r2SCAN run on InIr2Mg2 (No. 71) finished: abs. cross section per particle volume (small sphere in water, 400–700 nm) = 17 μm²/μm³, abs. cross section per particle volume (small sphere in water, 700–1350 nm) = 5.1 μm²/μm³
r2SCAN run on Sr3ZnAl4 (Pmmn) finished: V_zz(Zn) = 5.24 ×10²¹ V/m², quadrupole asymmetry parameter for zinc = 0.78, magnitude of e²qQ/h at the Zn site = 15.5 MHz, highest pure quadrupole resonance frequency of zinc = 4.24 MHz
r2SCAN+rVV10 shifted to the HSE06 gap run on Al2Bi2Ag2S3Cl8 (No. 190) finished: E_onset (direct absorption, α = 1/μm) = 3.14 eV, theoretical excess of the optical onset over the energy gap = 0.32 eV, E_onset (direct absorption, α = 10/μm) = 3.38 eV, direct optical absorption coefficient α at λ = 589 nm = 0.00 per μm, ideal PCE at 0.5 μm absorber thickness (direct transitions only) = 3.0 %
r2SCAN+rVV10 run on CuCeCaSe3 (No. 63) finished: effective electron mass in the a direction = 0.57 m₀, electron m* (∥ c) = 1.6 m₀, electron effective mass along [010] = 1.6 m₀
r2SCAN run on GaAu4Mg (No. 65) finished: V_zz(Mg) = -0.27 ×10²¹ V/m², quadrupole asymmetry parameter for magnesium = 0.56, magnitude of e²qQ/h at the Mg site = 1.31 MHz, highest pure quadrupole resonance frequency of magnesium = 0.373 MHz, V_zz(Ga) = 1.88 ×10²¹ V/m², quadrupole asymmetry parameter for gallium = 0.04
r2SCAN+rVV10 run on InTlK2Te4 (No. 121) finished: In–Te nearest-neighbor distance = 2.83 Å, Tl–Te nearest-neighbor distance = 2.89 Å, K–Te nearest-neighbor distance = 3.63 Å
r2SCAN run on Rh4MgCa2As3 (No. 115) finished: ε″ (interband, 3 eV) = 9.0, ε″ (interband, 5 eV) = 5.3
r2SCAN+U run on Ta2CuO6 (No. 12) finished: formation enthalpy = -2.59 eV/atom
r2SCAN run on ZnAg2SbS4 (No. 82) finished: N(E_F) = 0.30 per eV per atom
HSE06 run on Na3CuCl6 (R-3m) finished: theoretical direct band gap = 1.56 eV
r2SCAN+U shifted to the HSE06 gap run on WCrLaO6 (No. 163) finished: E_onset (direct absorption, α = 1/μm) = 3.90 eV, theoretical excess of the optical onset over the energy gap = 0.20 eV, E_onset (direct absorption, α = 10/μm) = 4.00 eV, direct optical absorption coefficient α at λ = 589 nm = 0.00 per μm, ideal PCE at 0.5 μm absorber thickness (direct transitions only) = 0.1 %
r2SCAN run on GaPt5Sc2 (No. 55) finished: L* (CIELAB colour) = 82, colour parameter a* = -2, b* = 1, chroma in the CIE L*a*b* colour space = 2